DFT-r2SCAN run on Cu (Fm-3m, #225), Mn_Cu + H_i defect complex, 108-site supercell, pair separation 3.13 Å, 3 common host neighbors, H coordinated by 6 Cu finished: Mn site moment, m(Mn) = 3.95 μB, H site moment, m(H) = 0.00 μB
DFT-r2SCAN run on Nb (Im-3m, #229), substitutional Mn solute on the Nb site at a coherent (112) twin boundary, after in-plane rigid-body translation from the ideal configuration finished: magnetic moment of the manganese atom on the lattice site closest to the fault = 3.38 μB, magnetic moment of the manganese atom at a site remote from the fault plane = 3.34 μB
PBEsol on r2SCAN geometries run on C1 Ti1 (Fm-3m, #225), Mn_i finished: Mn site moment, m(Mn) = 0.75 μB
RPBE on r2SCAN geometries run on Si2 Ta1 (P6_222, #180), vacancy-assisted Mn migration, substitutional on the Ta site, paired with V_Ta finished: magnetic moment of Mn in the lowest-energy state = 0.0 μB